Compound	Symmetry	System	Functional	Remark	Result
IrSi (iridium monosilicide)	Pnma	zinc diffusing by the vacancy mechanism, Si-site species + V_Si pair, cell setting b < a < c, chemical-potential range cut off by elemental precipitation or spontaneous vacancies, stability against other compounds not imposed	DFT-r2SCAN	this method missed its lab check; diffusion in real samples may be far faster	activation energy of diffusion with equilibrium vacancies, Ir-rich 2.82 eV; activation energy of diffusion with equilibrium vacancies, Si-rich 4.29 eV
MoN (molybdenum mononitride)	Pnma	iridium diffusing by the vacancy mechanism, replacing molybdenum, paired with a molybdenum vacancy, axes b < c < a, rich limits from the pure elements or spontaneous vacancy formation, competing compounds not considered	PBEsol on r2SCAN geometries	the same calculation in r2SCAN missed its lab check; the perfect host can distort, which makes this less sure; diffusion in real samples may be far faster	activation energy of diffusion with equilibrium vacancies, Mo-rich 3.73 eV; activation energy of diffusion with equilibrium vacancies, N-rich 2.66 eV
NiSi (nickel monosilicide)	Pnma	bismuth diffusing by the vacancy mechanism, Si-site species + V_Si pair, cell setting b < a < c, chemical-potential range cut off by elemental precipitation or spontaneous vacancies, stability against other compounds not imposed	PBEsol on r2SCAN geometries	the same calculation in r2SCAN missed its lab check; diffusion in real samples may be far faster	activation energy of diffusion with equilibrium vacancies, Ni-rich 1.79 eV; activation energy of diffusion with equilibrium vacancies, Si-rich 2.97 eV
NiAl	Pm-3m	Ca migration by the vacancy mechanism, starting from Ca on Ni's site and a vacancy of Ni, whose lowest pair has Ca moved to Al's site, rich limits set by the pure elements or spontaneous vacancies, ignoring other compounds	PBEsol on r2SCAN geometries	the same calculation in r2SCAN missed its lab check; may not be converged with the cell's size; an upper bound; diffusion in real samples may be far faster	activation energy of diffusion with equilibrium vacancies, Ni-rich 3.65 eV; activation energy of diffusion with equilibrium vacancies, Al-rich 2.53 eV
Ta2C	P-3m1	Pt migration by the vacancy mechanism, on Ta's site, paired with a vacancy of Ta, rich limits set by the pure elements or spontaneous vacancies, ignoring other compounds	RPBE on r2SCAN geometries	the same calculation in r2SCAN missed its lab check; diffusion in real samples may be far faster	activation energy of diffusion with equilibrium vacancies, Ta-rich 7.06 eV; activation energy of diffusion with equilibrium vacancies, C-rich 6.07 eV
Re (rhenium)	P6₃/mmc	iron diffusing by the vacancy mechanism, substitutional on the Re site, paired with V_Re	optB86b-vdW on r2SCAN geometries	the same calculation in r2SCAN missed its lab check on differences between solutes	activation energy of diffusion with equilibrium vacancies 4.93 eV; extrinsic diffusion activation energy (fixed vacancy concentration) 1.59 eV
RuSi (ruthenium monosilicide)	Pm3̄m	cadmium diffusing by the vacancy mechanism, Ru-substitutional, in a pair with V_Ru, rich limits at Δμi = 0 or zero vacancy formation energy, whichever is reached first, without other compounds	PBEsol on r2SCAN geometries	the same calculation in r2SCAN missed its lab check; may not be converged with the cell's size; diffusion in real samples may be far faster	activation energy of diffusion with equilibrium vacancies, Ru-rich 4.85 eV; activation energy of diffusion with equilibrium vacancies, Si-rich 3.93 eV
TiC (titanium(IV) carbide)	Fm3̄m	tin diffusing by the vacancy mechanism, C-substitutional, in a pair with V_C, rich limits at Δμi = 0 or zero vacancy formation energy, whichever is reached first, without other compounds	RPBE on r2SCAN geometries	the same calculation in r2SCAN missed its lab check; diffusion in real samples may be far faster	activation energy of diffusion with equilibrium vacancies, Ti-rich 2.51 eV; activation energy of diffusion with equilibrium vacancies, C-rich 3.01 eV
NbSi2	P6222	Pt migration by the vacancy mechanism, on Nb's site, paired with a vacancy of Nb, rich limits set by the pure elements or spontaneous vacancies, ignoring other compounds	DFT-r2SCAN	this method missed its lab check; an upper bound; diffusion in real samples may be far faster	activation energy of diffusion with equilibrium vacancies, Nb-rich 8.46 eV; activation energy of diffusion with equilibrium vacancies, Si-rich 6.85 eV
PtAl₂ (platinum dialuminide)	Fm3̄m	bismuth diffusing by the vacancy mechanism, Al-substitutional, in a pair with V_Al, rich limits at Δμi = 0 or zero vacancy formation energy, whichever is reached first, without other compounds	DFT-r2SCAN	this method missed its lab check; diffusion in real samples may be far faster	activation energy of diffusion with equilibrium vacancies, Pt-rich 1.55 eV; activation energy of diffusion with equilibrium vacancies, Al-rich 3.00 eV
MoC (molybdenum monocarbide)	P6̄m2	iron diffusing by the vacancy mechanism, C-substitutional, in a pair with V_C, rich limits at Δμi = 0 or zero vacancy formation energy, whichever is reached first, without other compounds	RPBE on r2SCAN geometries	the same calculation in r2SCAN missed its lab check; a lower path may be missing; diffusion in real samples may be far faster	activation energy of diffusion with equilibrium vacancies, Mo-rich 3.61 eV; activation energy of diffusion with equilibrium vacancies, C-rich 3.98 eV
Ta2AlC	P63/mmc	Cd migration by the vacancy mechanism, on Al's site, paired with a vacancy of Al	DFT-r2SCAN	this method missed its lab check; diffusion in real samples may be far faster	diffusion activation energy at the equilibrium vacancy concentration, bulk Al reference 3.67 eV